| Crystal | Space group | System | Functional | Remark | Result |
|---|---|---|---|---|---|
| CaScAuTe3 | P21/m | (100) surface, 7.8 Å film | DFT-r2SCAN | doubtful: it includes the strain energy of another functional's geometry | surface formation energy 0.57 J/m2 |
| double perovskite Ca2InO6Os | - | neutral Ca vacancy (V_Ca), 40-atom supercell | DFT-HSE06 | not the ground state | computed energy gap between occupied and unoccupied states 0.223 eV; net spin magnetic moment per cell 10 μB; largest local spin magnetic moment μ_spin 1.584 μB |
| La3ScTe6Y2 | C2/m, monoclinic | neutral Te vacancy (V_Te) (next to 3 La, 2 Sc and 1 Y), 36-atom supercell | DFT-HSE06 | - | mean density of states in a window of roughly ±0.4 eV centred on E_F 0.548 states/eV per atom |
| AlMoV2 | P42/mmc, tetragonal | W-on-Mo substitution (W_Mo), W doping level: 12.5% | optB88-vdW | - | mean density of states in a window of roughly ±0.4 eV centred on E_F 1.192 states/eV per atom |
| Ge3Y2 | Immm, orthorhombic | (001) surface plane, t_film = 4.2 Å | DFT-HSE06 | doubtful: it includes the strain energy of another functional's geometry | surface formation energy 1.81 J/m2 |
| Cu2RuY8 | - | (110) film, film thickness ~10 Å, plane indexed on the ordered lattice, Lu replacing the outermost Y atoms | DFT-HSE06 | - | mean density of states in a window of roughly ±0.2 eV centred on E_F 0.607 states/eV per atom; spin polarisation of the electronic states near the Fermi level -6.05 %; largest local spin magnetic moment μ_spin 0.230 μB |
| MnAl5 | P-62m | (10-10) surface, 16.2 Å film | DFT-PBEsol | - | computed band gap 0.00 eV |
| As2Ga2InP | P3m1, trigonal | - | DFT-r2SCAN | - | computed largest energy gap near the Fermi level 0.352 eV; computed energy gap between occupied and unoccupied states 0.352 eV |
| As5Ga6P | C2, monoclinic | (100) surface plane, t_film = 11.9 Å | HSE12 | doubtful: it includes the strain energy of another functional's geometry | surface formation energy 0.70 J/m2 |
| BY | Cmcm, orthorhombic | - | DFT-HSE06 | - | mean density of states in a window of roughly ±0.4 eV centred on E_F 0.528 states/eV per atom |
| Al2HfPd3 | P-3m1, trigonal | - | DFT-PBEsol | - | V/N 15.4 Å3/atom |
| Pd5Ag4Zn | P4/mmm | (110) surface, 8.0 Å film | DFT-PBEsol | - | work function φ 4.85 eV |
| IrV3 | Fm-3m, cubic | (110) surface plane, t_film = 6.3 Å | r²SCAN+rVV10 | - | mean density of states in a window of roughly ±0.2 eV centred on E_F 1.152 states/eV per atom |
| CdZn4Se3Te2 | Imm2 | - | mBEEF | - | computed E_g (direct) 1.431 eV |
| SrSn2Ge2 | P-3m1 | - | DFT-HSE06 | doubtful: it includes the strain energy of another functional's geometry | formation enthalpy -0.22 eV atom⁻¹ |
| In3Ga2P4Sb | R3m | (11-20) surface, 4.1 Å film | N12-SX | - | VBM depth below vacuum 5.65 eV |
| CaCdMg2Se2Te2 | I4/mmm, tetragonal | - | r²SCANh | - | V/N 25.5 Å3/atom |
| C5Si2TiW2 | R3m, rhombohedral | In-on-Si substitution (In_Si) (site 2 of 2), substitution level 1/8 | vdW-DF3-opt1 | - | mean density of states in a window of roughly ±0.4 eV centred on E_F 0.387 states/eV per atom |
| Ti2CoCu3Al2 | Pm | - | DFT-PBEsol | - | bulk modulus B 144 GPa |
| CaCd2Cs2O4 | C2/m, monoclinic | N-on-O substitution (N_O) (6-fold site), substitution level 1/12 | M06-SX | - | computed largest energy gap near the Fermi level 2.118 eV; computed energy gap between occupied and unoccupied states 2.118 eV; net spin magnetic moment per cell 1 μB; largest local spin magnetic moment μ_spin 0.642 μB |
| MgCdS2 | P3m1 | neutral Mg interstitial, 32-atom cell, from the pure elements | r²SCAN+D4 | doubtful: it includes the strain energy of another functional's geometry | formation energy E_f 1.35 eV |
| GeMgP2 | I-42d, tetragonal | Ag-on-Mg substitution (Ag_Mg), substitution level 1/10 | AM05 | doubtful: it includes the strain energy of another functional's geometry | substitution energy 1.79 eV |
| Ge4Hf3Pd4Zr | Pm, monoclinic | - | PET-OMat-S+D3(BJ) (machine-learned potential) | - | V/N 16.6 Å3/atom |
| AlAuTi | P-6m2, hexagonal | (11-20) surface plane, t_film = 10.9 Å | MS-B86bl | doubtful: it includes the strain energy of another functional's geometry | surface formation energy 1.74 J/m2 |
| PdAsS | P213 | (001) surface, 11.8 Å film | sX-LDA | doubtful: this k-mesh is coarse for a metal | VBM depth below vacuum 5.51 eV |
| As2LaPt2Sr | P-3m1, trigonal | - | PET-OMat-S (machine-learned potential) | - | softest optical mode frequency at q = 0 (negative if unstable) 52.60 1/cm |
| S3Sc2Y | P-3m1, trigonal | (11-20) surface plane, t_film = 3.7 Å | HSE12s | doubtful: it includes the strain energy of another functional's geometry | surface formation energy 1.08 J/m2 |
| ordered PbS0.25Se0.75 | Pmm2, orthorhombic | neutral interstitial Se (Se_i), vs. pure elements, 32 atoms/cell | DFT-HSE06 | doubtful: it includes the strain energy of another functional's geometry | formation energy E_f 1.89 eV |
| AlGa7N5P3 | Pm, monoclinic | - | DFT-r2SCAN | - | computed energy gap between occupied and unoccupied states 0.000 eV |
| YIr6Ge3Si | P-6m2 | neutral Ir vacancy (12-fold site), 33-atom cell, from the pure elements | DFT-r2SCAN | - | formation energy E_f 1.13 eV |
| Pd2ZnZr3 | P4mm, tetragonal | In-on-Pd substitution (In_Pd) (13-fold site), substitution level 1/8 | DFT (LDA) | - | mean density of states in a window of roughly ±0.4 eV centred on E_F 0.744 states/eV per atom |
| MgZn2Se3 | I-4m2 | Cu substituting for Mg, 20% Cu | r²SCAN+rVV10 | - | computed largest energy gap near the Fermi level 1.858 eV; computed energy gap between occupied and unoccupied states 0.000 eV |